First-principles data

Crystal  Space group  System  Functional  Remark  Formation energy [eV/atom]  experiment
MgZn3Hg2TeSSe4  No. 8  (2,2) superlattice  DFT (PBEsol)  -  -0.54  -
Li2Cd2Ag  No. 85  (2,2) superlattice  r2SCAN meta-GGA  -  -0.18  -
Cs2Al2BiAsH2  No. 156  (2,2) superlattice  DFT (PBEsol)  -  -0.33  -
ordered GaBiSe0.5S0.5  No. 10  (2,2) superlattice  rev-vdW-DF2  -  -0.35  -
RuSi2  No. 123  -  DFT-LDA  -  -0.45  RuSi2 (phase not stated): formation enthalpy = -16 kcal/mol, or -0.231 eV/atom (298 K)
Zr2WSi2  No. 127  -  TPSS  doubtful: it includes the strain energy of another functional's geometry  -0.79  -
BaMg2AuCd  No. 107  -  r²SCAN-L  doubtful: it includes the strain energy of another functional's geometry  -0.41  -
VSn  No. 191  -  r2SCAN meta-GGA  -  -0.07  -
TiCuAu  No. 191  (2,2) superlattice  LAK  doubtful: it includes the strain energy of another functional's geometry  -0.05  -
Hf3N  No. 167  -  r2SCAN meta-GGA  -  -1.08  -
Ir2Pb3  P-3m1  -  r2SCAN meta-GGA  -  0.27  -
SrCuGaN  P4/nmm  -  TPSS  doubtful: it includes the strain energy of another functional's geometry  -0.41  -
HfZrCoNi  No. 38  -  r2SCAN meta-GGA  -  -0.37  -
TaMoCr2C2  No. 6  -  RPA@r²SCAN  -  -0.23  -
ordered Ba0.5Sr0.5NiSn  No. 11  (2,2) superlattice  DFT-LDA  doubtful: it includes the strain energy of another functional's geometry  -0.44  -
YSi3  No. 63  -  HSE06 hybrid DFT  -  -0.36  -
YPd2SiP  No. 107  -  r2SCAN meta-GGA  -  -1.05  -
ZrSnS2Te2  No. 8  -  HSE06+D3(BJ)  doubtful: it includes the strain energy of another functional's geometry  -0.83  -
YLuBiO2  No. 65  (1,1) superlattice  DFT-LDA  -  -2.94  -
La2Rh4Si4ON  No. 129  (2,2) superlattice  DFT (PBEsol)  -  -1.36  -
Rh3Ir  No. 194  -  DFT (PBEsol)  -  0.04  -
Rh2PtAl4  No. 166  -  r²SCAN-L  doubtful: it includes the strain energy of another functional's geometry  -0.92  -
ordered K0.5Rb0.5CuC2  No. 123  (1,1) superlattice  HSE06 hybrid DFT  -  0.24  -
ordered In0.5Ga0.25Al0.25Sb0.5As0.5  No. 8  (4,4) superlattice  LAK  doubtful: it includes the strain energy of another functional's geometry  -0.33  -